Computed values

PET-MAD-S 1.6 (machine-learned potential) gives orthorhombic PbCsBr3(010) [Pnma, #62] (film thickness 9.3 Å) a surface energy γ of 0.19 J/m^2.

r2SCAN+rVV10 gives Pb4TeSSe2(100) [I4/mmm, #139] (film thickness 9.2 Å) (remark: doubtful: it includes the strain energy of another functional's geometry) a surface energy γ of 0.39 J/m^2.

revTPSS predicts that Cd3SSeTe(100) [Imm2, #44] (film thickness 8.9 Å) (remark: doubtful: it includes the strain energy of another functional's geometry) has a surface energy γ of 0.25 J/m^2.

r²SCAN predicts that Al2AsSb(11-20) [P3m1, #156] (film thickness 6.3 Å) has a surface energy γ of 0.65 J/m^2.

MACE-MPA-0 (machine-learned potential) gives the (001) surface of beta-ZrSi [Cmcm] (13.1 Å film) a surface energy γ of 1.89 J/m^2.

PET-OMat-S (machine-learned potential) gives the (100) surface of La3Pb7 [Cmmm] (7.1 Å film) a surface energy γ of 0.62 J/m^2.

r²SCAN gives CSi2(100) [Imm2, #44] (film thickness 9.7 Å) (remark: doubtful: it includes the strain energy of another functional's geometry) a surface energy γ of 1.63 J/m^2.

As measured, SiO2 (phase not stated) has a mean surface energy of 0.307 J/m² (silica). GGA-PBE gives the (110) surface of orthorhombic tridymite (SiO2) [C2221, #20] (film thickness 4.4 Å) a surface energy γ of 0.55 J/m^2.

GGA-PBE predicts that PdCo(11-20) [R-3m, #166] (film thickness 8.0 Å) has a surface energy γ of 1.68 J/m^2.

GGA-PBE gives NaH(001) [Fm-3m, #225] (film thickness 7.2 Å) a surface energy γ of 0.20 J/m^2.

WC predicts that NiFeB2(010) [Amm2, #38] (film thickness 8.7 Å) (remark: doubtful: it includes the strain energy of another functional's geometry) has a surface energy γ of 3.39 J/m^2.

GGA-PBEsol predicts that the (100) surface of IrPtSi2 [Pmn21] (5.3 Å film) has a surface energy γ of 2.13 J/m^2.